First-principles data

Sc6K2Te9 (P-62m, No. 189)
functional: r2SCAN+rVV10
density: 4.69 g/cm³
energy above competing phases: 26 meV/atom
cohesive energy: 4.36 eV/atom
states at Fermi level: 0.40 per eV per atom

V5B12 (P6/mmm, No. 191)
functional: r2SCAN
density: 4.89 g/cm³
energy above competing phases: 44 meV/atom
cohesive energy: 6.38 eV/atom
states at Fermi level: 0.39 per eV per atom

La3Ca2Ge3 (P6_3/mcm, No. 193)
functional: PBEsol
density: 5.27 g/cm³
energy above competing phases: 10 meV/atom
states at Fermi level: 0.42 per eV per atom

MoB4 (P-3m1)
functional: r2SCAN+rVV10
density: 5.40 g/cm³
energy above competing phases: 12 meV/atom
cohesive energy: 6.50 eV/atom
states at Fermi level: 0.17 per eV per atom
lab value: MoB4 (hexagonal): density = 6.18 g/cm³ (theoretical density)

InMo5B5 (Cmmm, No. 65)
functional: r2SCAN
density: 8.46 g/cm³
energy above competing phases: 20 meV/atom
cohesive energy: 6.05 eV/atom
states at Fermi level: 0.31 per eV per atom

MoSiSb (P4/nmm, No. 129)
functional: r2SCAN
density: 7.77 g/cm³
energy above competing phases: 175 meV/atom
cohesive energy: 4.39 eV/atom
states at Fermi level: 0.62 per eV per atom

NbSe (I4_1md, No. 109)
functional: r2SCAN+rVV10
density: 8.06 g/cm³
cohesive energy: 5.45 eV/atom
states at Fermi level: 0.634 per eV per atom

Hf2ScLaN4 (R-3m, No. 166)
functional: r2SCAN
density: 9.62 g/cm³
energy above competing phases: -1 meV/atom
cohesive energy: 6.93 eV/atom
states at Fermi level: 0.27 per eV per atom

MoSi2-type CuHf2
functional: r2SCAN
density: 12.56 g/cm³
cohesive energy: 5.69 eV/atom
states at Fermi level: 0.473 per eV per atom

Re23OsAl24Si24H (P1), no spin
functional: r2SCAN
density: 9.90 g/cm³
cohesive energy: 5.67 eV/atom

FeSbO4 (I4_1md, No. 109)
functional: r2SCAN+U
density: 6.03 g/cm³
energy above competing phases: -80 meV/atom
lab value: FeSbO4 (rutile, P42/mnm): density = 6 g/cm³ (powder)

ordered Mn2Sn0.5Ge0.5 (P4/nmm, No. 129)
functional: r2SCAN
density: 7.29 g/cm³
energy above competing phases: 104 meV/atom
cohesive energy: 3.36 eV/atom
states at Fermi level: 0.44 per eV per atom

PtIr2 (P-3m1, No. 164)
functional: r2SCAN
density: 22.03 g/cm³
energy above competing phases: 20 meV/atom
cohesive energy: 6.62 eV/atom
states at Fermi level: 1.13 per eV per atom

VMn3S4 (R-3m, No. 166)
functional: r2SCAN+rVV10
density: 4.27 g/cm³
energy above competing phases: 35 meV/atom
cohesive energy: 4.58 eV/atom

InAsO4 (Pbcn, No. 60)
functional: r2SCAN+rVV10
density: 6.42 g/cm³
energy above competing phases: -103 meV/atom
cohesive energy: 4.52 eV/atom

CaIn2O4 (Fd-3m)
functional: PBEsol
density: 5.57 g/cm³
energy above competing phases: 7 meV/atom

Li3VS3O12 (P-1, No. 2)
functional: r2SCAN
density: 2.69 g/cm³
energy above competing phases: 34 meV/atom
cohesive energy: 4.66 eV/atom

MoO3 (P212121)
functional: r2SCAN+U
density: 3.50 g/cm³
energy above competing phases: 20 meV/atom
lab value: MoO3 (orthorhombic, Pnma): density = 4.692 g/cm³

Ti9Si12Se2S (Pmmn, No. 59)
functional: r2SCAN
density: 4.43 g/cm³
energy above competing phases: 25 meV/atom
cohesive energy: 5.18 eV/atom
states at Fermi level: 0.33 per eV per atom

Ba3Zr2S7 (Cmcm)
functional: r2SCAN+rVV10
density: 4.28 g/cm³
energy above competing phases: 93 meV/atom
cohesive energy: 5.47 eV/atom

Sn5CuPd4Zr5 (Imm2, No. 44)
functional: r2SCAN
density: 8.06 g/cm³
energy above competing phases: 23 meV/atom
cohesive energy: 5.09 eV/atom
states at Fermi level: 0.18 per eV per atom

Ba12Sr4Ca7GeMo8O48 (Cm, No. 8)
functional: HSE06
density: 5.54 g/cm³
energy above competing phases: 40 meV/atom

TaVMo4 (Cmmm)
functional: r2SCAN
density: 10.94 g/cm³
energy above competing phases: 24 meV/atom
cohesive energy: 5.99 eV/atom
states at Fermi level: 0.44 per eV per atom

VTa5TlCs5F36 (P-1, No. 2)
functional: r2SCAN
density: 4.91 g/cm³
energy above competing phases: 2 meV/atom
cohesive energy: 5.11 eV/atom

AlRh (P2_13, No. 198)
functional: r2SCAN
density: 7.85 g/cm³
energy above competing phases: 184 meV/atom
cohesive energy: 5.50 eV/atom
states at Fermi level: 0.16 per eV per atom
lab value: AlRh (Pm-3m): density = 8.1 g/cm³ (X-ray)

BaFeSi3O9 (Ama2)
functional: r2SCAN+U
density: 3.79 g/cm³
energy above competing phases: 67 meV/atom

MoTa8TiCu8Ag22Te36Se4 (P-4, No. 81)
functional: r2SCAN+rVV10
density: 6.58 g/cm³
energy above competing phases: 35 meV/atom
cohesive energy: 3.77 eV/atom

HfB2O5 (C2/c, No. 15)
functional: r2SCAN
density: 5.59 g/cm³
energy above competing phases: 25 meV/atom
cohesive energy: 7.13 eV/atom

AgAl2AsS2 (Cmc21)
functional: r2SCAN
density: 3.81 g/cm³
energy above competing phases: 37 meV/atom
cohesive energy: 3.93 eV/atom

Nb2Cu3O8 (P-1, No. 2)
functional: r2SCAN+U
density: 5.59 g/cm³
energy above competing phases: 16 meV/atom

TaNdO4 (P2/c, No. 13)
functional: r2SCAN
density: 8.13 g/cm³
energy above competing phases: -67 meV/atom

Sc2SbSe (R-3m, No. 166)
functional: r2SCAN
density: 5.28 g/cm³
energy above competing phases: 38 meV/atom
cohesive energy: 4.74 eV/atom
states at Fermi level: 0.49 per eV per atom